PBE0-D3(BJ) predicts that the gas-phase reaction BCl2(SMe) → BCl2 + SMe (remark: not checked against measurements) has a bond-breaking enthalpy at 298 K of 422.9 kJ mol⁻¹ and an entropy of reaction, ΔS_rxn (T = 298 K, P = 1 bar) of 168 J/(mol K).
HSE06 on r2SCAN+rVV10 geometries gives cubic rocksalt (B1) Al0.75Sc0.25N with 16.7% gallium substitution on the cation sublattice (fully relaxed Al28Sc12Ga8N48 supercell, one special quasi-random structure) (remark: this method missed its lab check) a calculated E_g (counting any defect levels) of 3.2 eV.
optB88-vdW//rev-vdW-DF2 gives the dissociation of Al(N(CH3)2)Br* into Al(N(CH3)2)* and Br* on Al/Sc-terminated Al3Sc(111) (remark: this method puts whole depositions too far uphill) a reaction energy E_rxn, non-interacting separate adsorbates of 0.25 eV.
ωB97M-V//r2SCAN+rVV10 with a CCSD(T) cluster correction gives the reaction OH* + ethanedithiol → C2H5S2* + H2O (ethanedithiol = 1,2-ethanedithiol) on methylated amorphous SiO2 (a model of SiOCH), with 2.8 Si-CH3 and 1.4 OH per nm² (1.45 nm² cell) (remark: r2SCAN+rVV10 missed its lab check on barriers; a lower path may exist; one patch of a glass that a learned potential made; the slab may have a lower form) a transition-state level, with the zero of energy at the separated reactants of 1.21 eV.
DFT (r2SCAN) gives a Zn atom (bonded to 4 O and 1 H; to 5 O without the defect; 1.99 Å from the defect) at an O vacancy holding two H (charge 0; as two H on metals; the missing O was bonded to 3 In and 1 Zn; nearest metals Zn at 2.1 Å, In at 2.2 Å, In at 2.3 Å, In at 2.5 Å and Zn at 3.1 Å) in non-crystalline In–Ga–Zn oxide with [In]:[Ga]:[Zn] = 4:2:3 (remark: such values missed their lab check; a learned potential made the glass) a C_Q (e²qQ/h) of ⁶⁷Zn of -21.2 MHz and an EFG tensor asymmetry of 0.45.
HSE06-D3(BJ)//r2SCAN+rVV10 with a ωB97M-V cluster correction predicts that the etch step (*Si)3Si• + FNO(g) → (*Si)3SiF + NO(g) (the dangling bond taking F from FNO) on Si(111), with one H on each top Si atom (1.15 nm² cell) (remark: not checked against measurements; other bonds change too) has a reaction energy from separated reactants to separated products of -3.25 eV, an E(adsorbed products) − E(separated reactants) of -3.74 eV and an E_des of the gaseous product of 0.50 eV.
rev-vdW-DF2 gives atomic O on the Al-terminated γ-TiAl(110) surface (indices of the four-atom cell, 1.5 O atoms/nm², most stable site) (remark: this method missed its lab check on pure metals) an O adsorption energy E_ads referenced to gas-phase H2O minus H2 (negative values are exothermic) of -2.05 eV.
DD-r2SCAN predicts that a substitutional lead impurity at the silicon site in β-trisilicon tetranitride in #176 (most stable geometry for each charge state) (remark: not checked against measurements) has a (0/2−) CTL above the VBM of 3.77 eV, a ∂(ε(0/-2) − E_VBM)/∂P of -8 meV/GPa and a pressure coefficient of E_C − ε(0/-2) of 22 meV/GPa.
rev-vdW-DF2//r2SCAN+rVV10 predicts that Cl/Cu(111) with 18.2 Cl atoms nm⁻² adsorbed on the originally clean surface (surface area of 0.66 nm² per cell) (remark: a rebuilt layer, which a real surface needn't reach; r2SCAN+rVV10 missed its lab check on level shifts; r2SCAN+rVV10's magnetism here may be an artefact) has a Φ of 6.02 eV and a shift in work function (ΔΦ) caused by the surface modification of 0.96 eV.
PBEsol + Boltzmann transport with a constant mean free path predicts that hexagonal ZnLi2Si in #194 (r2SCAN-relaxed structure) (remark: the same calculation in r2SCAN missed its lab check; so anisotropic that a polycrystal's value can lie far from the mean) has an initial slope dρ_H/dB of the ordinary Hall resistivity for B ∥ a at 295 K (negative if electron-like) of -17.1 ×10⁻¹⁰ m³/C, a low-field ordinary Hall coeff. (295 K, B ∥ c, n-type negative) of 16.5 ×10⁻¹⁰ m³/C and an ordinary Hall effect (OHE) coefficient averaged over orientations at 295 K (weak field, negative for electrons) of -5.93 ×10⁻¹⁰ m³/C.
rev-vdW-DF2 gives decomposition of adsorbed AlH2(CH2CHCH2) to adsorbed AlH2 and adsorbed CH2CHCH2 on Al/Ni-terminated NiAl(110) a transition-state Al–C bond length for the bond being broken of 3.18 Å, a transition-state imaginary-mode wavenumber with immobile slab atoms, sign dropped of 57 1/cm, a transition-state net Bader charge of the adsorbate of -0.25 e and a ZPE correction to E_a,fwd of -0.07 eV.
r2SCAN+rVV10 predicts that a 4-atom Sb cluster on the bare m-HfO2(-111) surface (lowest-energy geometry found, no chemical reaction with the support) (remark: this method missed its lab check) has an energy gain per atom on clustering of isolated adatoms (positive if clustering is favourable) of 1.29 eV, a dissociation energy for loss of one atom as an isolated adatom of 1.54 eV, an energy released per atom on forming the adsorbed cluster from free gas-phase atoms (positive if exothermic) of 2.51 eV and an energy to split into supported clusters of 2 and 2 atoms of 1.48 eV.
CCSD(T) with measured sublimation enthalpies and rev-vdW-DF2's formation energy of the solid gives the reaction MoCl5(g) + 13/2 SiH2I2(g) → MoSi2(s) + 5/4 SiCl4(g) + 13/4 SiI4(g) + 13/2 H2(g) a ΔH_rxn(298 K) of -6.82 eV.
transition-state theory on optB88-vdW//r2SCAN+rVV10 gives the reaction O-H* + Ru(EtCp)2 → O-Ru(EtCp)* + EtCpH (Ru(EtCp)2 = bis(ethylcyclopentadienyl)ruthenium) at a full inhibitor layer of acetic acid (bound by AcOH + OH* → C2H3O2* + H2O; 3.9 per nm²), less one molecule per cell, on amorphous Ta2O5 with 4.7 OH/nm² (in-plane cell area 1.27 nm², pressure of the gas 10 Pa) (remark: not checked against measurements; one patch of a glass that a learned potential made; other bonds change too; the slab has a lower form; with estimated vibrations) an Arrhenius activation energy for desorption of the gaseous product at 250 °C of 1.35 eV and a log10 of the rate coefficient for desorption of the gaseous product in s⁻¹ at 250 °C of 6.7.
harmonic transition-state theory on optB88-vdW//rev-vdW-DF2 gives CH3C(CH3)NCCHN* → CH3C(CH2)NCCHN* + H* on Co/Si-terminated CoSi(100) (remark: the same calculation in rev-vdW-DF2 missed its lab check on barriers) a log₁₀ of the forward rate constant k_f (s⁻¹) at 200 °C of 6.8, a log₁₀ of the forward rate constant k_f (s⁻¹) at 300 °C of 7.8, a log₁₀ of the forward rate constant k_f (s⁻¹) at 400 °C of 8.5 and a log10(k_rev/s⁻¹) at 300 °C, per site at unit coverages of 8.4.
DFT (r2SCAN) predicts that a substitutional nickel atom in diamond (carbon) (spin state with total moment 3 μB for defect charge -1 and 2 μB for defect charge -2) (remark: this method missed its lab check) has a (−/2−) CTL above the VBM of 4.25 eV and a (−/2−) CTL below the CBM of 0.11 eV.
r2SCAN+rVV10 on rescaled rev-vdW-DF2 geometries gives substitutional Ti on one Si site 5.1 Å below the Si-terminated PtSi(011) surface (b < a < c setting) (remark: the same calculation in rev-vdW-DF2 missed its lab check on pure metals) an E_f(Ti_Si) with respect to solid Ti and Si of 0.22 eV.
rev-vdW-DF2 predicts that the reaction HCl* → Cl* + H* on Si-terminated Mo5Si3(110) (remark: not checked against measurements) has a reaction energy E_rxn, non-interacting separate adsorbates of -1.91 eV.
r2SCAN ΔSCF predicts that a Ga atom (neighbours O at 1.86, 1.87, 1.99 and 2.02 Å; H at 1.65 Å; nearest metal Zn at 2.93 Å; 1.65 Å from the defect) at an O vacancy holding one H (charge -1; as H on metal; the missing O was bonded to 3 In and 1 Ga; nearest metals Ga at 2.0 Å, Ga at 2.2 Å, In at 2.3 Å, In at 2.3 Å and In at 2.9 Å) in amorphous InGaZnO4 (remark: not checked against measurements; a learned potential made the glass; metals trap two of the electrons, and in HSE06 such forms are almost never as stable as charge +1; includes a lasting rearrangement of the glass; without the cell's charged background, about 0.2 eV higher per unit of positive charge) has a gallium 2p core-level binding energy minus its mean value in the film without defects of -0.34 eV.
r2SCAN+rVV10 predicts that a single Mo adatom on W(110) with Pt in a quarter of its top layer (remark: the added element's arrangement is assumed) has a nearest-neighbor W distance at the saddle point of the minimum-barrier hop of 2.29 Å, a z_TS − z_top(clean) for the lowest-barrier hop of 1.84 Å, a q_Bader at the saddle point of the easiest hop of 0.23 e and an adatom local spin magnetic moment, magnitude, by Hirshfeld analysis at the saddle of the minimum-barrier hop of 0.00 μB.
ωB97M-V//PBE0-D3(BJ) predicts that the gas-phase reaction Ti(NMe2)3(OCH2CF3) → Ti(NMe2)3 + OCH2CF3 (remark: not checked against measurements; unsure, as CCSD(T) disagrees) has a bond-breaking enthalpy at 298 K of 441.8 kJ mol⁻¹, a free energy change ΔG for the reaction at 298 K, 1 bar of 385 kJ mol⁻¹, a free energy change ΔG for the reaction at 500 K, 1 bar of 344 kJ mol⁻¹ and a free energy change ΔG for the reaction at 700 K, 1 bar of 302 kJ mol⁻¹.
DFT (r2SCAN) gives the complex formed by a substitutional phosphorus impurity at the silicon site and hydrogen at an interstitial site in 4H-carborundum (Si(h) site, total magnetization 1 μ_B (q = +1) and 0 μ_B (q = 0), metastable structure at q = 0) (remark: one charge is never the lowest (negative U); such values missed their lab check) an E(q = +1, R_eq of q = 0) − E(q = +1, R_eq of q = +1) of 0.54 eV, a Huang-Rhys parameter for charge state +1, from the relaxed geometry of charge state 0 of 11, a ħω_eff, charge state q = +1, along the +1/0 configuration coordinate of 45 meV, an E(q = 0, R_eq of q = +1) − E(q = 0, R_eq of q = 0) of 0.52 eV, a Huang-Rhys parameter for charge state 0, from the relaxed geometry of charge state +1 of 8.2 and a ħω_eff, charge state q = 0, along the +1/0 configuration coordinate of 57 meV.
DFT (r2SCAN) predicts that interstitial O in zinc-blende GeSi in F-43m has a d_min(O–Si), q = 0 of 1.62 Å.
DFT (PBEsol) predicts that cubic titanium(III) nitride (TiN) in #225 (shear plane (110), shear direction [1-10], constant isotropic confining pressure 8 GPa, all other stresses relaxed, stress and strain zeroed after pressurization) has a shear stress (true) at 1.4% applied shear strain of 4.19 GPa, a shear stress (true) at 3.5% applied shear strain of 10.2 GPa, a shear stress (true) at 7% applied shear strain of 19.5 GPa and a shear stress (true) at 10.5% applied shear strain of 27.8 GPa.